DFT results

When neutral Hf on the Ti site (Hf_{Ti}) (site 2 of 2) in monoclinic Ti2HfGeO8 in Pm, monoclinic (24-atom cell) is calculated with DFT-HSE06, the average nearest-neighbor outward relaxation at the defect site is 0.092 Å and the maximum change in position of a host atom is 0.354 Å. We ran DFT (LDA) on the tetragonal AlB2N2P(100) surface in I-4m2, tetragonal (4.5 Å film) (remark: doubtful: it includes the strain energy of another functional's geometry) and found that its surface formation energy is 2.1 J m⁻². We ran DFT-HSE06 on a neutral Se vacancy (site 1 of 2) in Sc4BiSe3 in Pmmm (32-atom cell, from the pure elements) (remark: doubtful: it includes the strain energy of another functional's geometry) and found that its energy of formation is 4.1 eV. When P substituting for O (site 7 of 7) in CsHS2O7 in P-1 (1 in 28) is calculated with N12-SX, the theoretical energy gap between occupied and unoccupied states is 2.758 eV, the net spin magnetic moment per cell is 1 μ_B and the largest single-site spin moment (m_max) is 0.426 μ_B. We ran DFT-r2SCAN on hexagonal CuNiMo in P-6m2, hexagonal and found that its average volume per atom is 12 A^3/atom. We ran PET-MAD-S 1.6 (machine-learned potential) on N substituting for C in MgHf2C in R-3m (1 in 13) and found that its ΔE_sub is -1.6 eV. We ran vdW-DF-cx on the tetragonal InFe2Hf3(110) surface in P4/mmm, tetragonal (12.9 Å film) and found that its density of states within about 0.2 eV of the Fermi energy is 0.749 states/eV per atom. When tetragonal AlNiCo2 in P4/mmm, tetragonal is calculated with BEEF-vdW, the density of states within about 0.4 eV of the Fermi energy is 1.108 states/eV per atom, the spin polarisation near the Fermi level is -66.48 % and the largest single-site spin moment (m_max) is 1.359 μ_B.